First-principles data

Compound & Symmetry & Case & Method & Result \\
\hline
Ca$_{6}$ZrSe$_{8}$ & Fm$\bar{3}$m, No. 225 & -2.25% biaxial strain in the (001) plane, other dimensions held & DFT (PBEsol) & wavenumber of the lowest-lying optical phonon at the Brillouin zone centre (negative if imaginary) 70.36 cm-1 \\
W2Al & I4/mmm & - & MACE-MPA-0 (machine-learned potential) & wavenumber of the lowest-lying optical phonon at the Brillouin zone centre (negative if imaginary) 121.1 cm-1 \\
hexagonal FeGe & - & -3.6% uniaxial strain along [1-100] & PET-OMat-S (machine-learned potential) & wavenumber of the lowest-lying optical phonon at the Brillouin zone centre (negative if imaginary) 139.2 cm-1 \\
ordered Mg$_{0.6}$Zn$_{0.2}$Cd$_{0.2}$ & Imm2, No. 44 & at 0.5 GPa & PET-OMat-S (machine-learned potential) & wavenumber of the lowest-lying optical phonon at the Brillouin zone centre (negative if imaginary) 29.77 cm-1 \\
ordered AlP$_{0.8}$As$_{0.2}$ & Imm2, No. 44 & - & PET-OMat-S+D3(BJ) (machine-learned potential) & wavenumber of the lowest-lying optical phonon at the Brillouin zone centre (negative if imaginary) 85.56 cm-1; average lattice thermal conductivity at 300 K 40.88 W/m-K; average lattice thermal conductivity of the isotopically pure crystal at 300 K 40.88 W/m-K \\
ThOHCl & R$\bar{3}$m, No. 166 & - & rVV10 & wavenumber of the lowest-lying optical phonon at the Brillouin zone centre (negative if imaginary) 64.82 cm-1 \\
ordered HfS$_{1.5}$Se$_{0.5}$ & Pm, No. 6 & - & HSE06+D3 & wavenumber of the lowest-lying optical phonon at the Brillouin zone centre (negative if imaginary) 58.06 cm-1 \\
Fr3CsPt2H4 & Amm2 & +3% biaxial strain in the (100) plane & HSE06 hybrid DFT & wavenumber of the lowest-lying optical phonon at the Brillouin zone centre (negative if imaginary) 12.44 cm-1 \\